Simulation summary

Compound	System	Method	Remark	Base-10 logarithm of the reaction probability per incident gas molecule at 300 °C, if not blocked by the layer
reaction Ru(CH2CHCHCH2)(PhEt)* → Ru(CH2CHCHCH)(PhEt)* + H* on Ru(0001) precovered with 5.0 O per nm²	1.59 nm² cell, PhEt: ethylbenzene	harmonic transition-state theory on rev-vdW-DF2	this method missed its lab check on clean surfaces' barriers; may be too fast, as any rise to the separated fragments isn't counted	0.0
CH₃CH(CH₃)OH(ads) → CH₃CH(CH₂)OH(ads) + H(ads) on Mo(110) at a PhEt precoverage of 1.7 nm⁻²	1.75 nm² cell, PhEt: ethylbenzene	harmonic transition-state theory on optB88-vdW//rev-vdW-DF2	the same calculation in rev-vdW-DF2 missed its lab check on clean surfaces' barriers; the search may have missed a lower arrangement of the layer; any barrier to entering the layer is left out; may be too fast, as any rise to the separated fragments isn't counted	-2.6
the reaction CH3OH* → CH2OH* + H* on Rh(111) precovered with 1.3 hfac per nm²	1.57 nm² cell, hfac: hexafluoroacetylacetonate	harmonic transition-state theory on optB88-vdW//rev-vdW-DF2	the same calculation in rev-vdW-DF2 missed its lab check on clean surfaces' barriers; any barrier to entering the layer is left out	-0.7